Calculated properties

* rhombohedral Ge₄PdPt₂(112̄0) surface (R3̄m, No. 166), slab thickness = 9.9 Å: LDA (remark: doubtful: it includes the strain energy of another functional's geometry) specific surface energy 1.16 J/m2
* orthorhombic ordered MgS₀.₂Se₀.₈ (Immm, No. 71), substitutional P impurity at the S site, 1 of 7 replaced: PBEsol computed maximum bandgap in the neighbourhood of the Fermi energy 1.529 eV, computed energy separation between the highest filled and lowest empty states 0.106 eV
* trigonal PdTe₄Ti (P3̄m1, No. 164), substitutional Zr impurity at the Ti site, 1 of 4 replaced: r2SCAN+SOC DOS near EF (about ±0.4 eV) 0.560 states/eV per atom
* tetragonal KLiS(100) surface (P4/nmm, No. 129), slab thickness = 4.3 Å: HSE06 mean nearest-neighbour distance 2.557 Å, separation of the film's two opposite outermost atomic planes 2.835 Å, shortest interatomic contact 2.348 Å
* monoclinic Al₂O₆SrTi(100) surface (C2/c, No. 15), slab thickness = 7.8 Å: LDA electron affinity χ 2.84 eV
* trigonal AlRe₈Zr₃ (P3m1, No. 156): r2SCAN DOS near EF (about ±0.4 eV) 0.700 states/eV per atom
* orthorhombic PdV(110) surface (Pnma, No. 62), slab thickness = 9.8 Å: PBEsol (remark: doubtful) DOS near EF (about ±0.2 eV) 1.153 states/eV per atom, spin polarization ratio near the Fermi energy 2.29 %, largest atomic spin magnetic moment 1.761 μB
* monoclinic C₃N₂Zr₈ (C2/m, No. 12): HSE06 DOS near EF (about ±0.4 eV) 0.309 states/eV per atom